1. ordered CdS0.5Te0.5 (R3m): GGA-PBEsol cell volume per atom 29.0 Å3/atom
2. Mo3V8Hf (P3m1): r²SCAN cell volume per atom 14.6 Å3/atom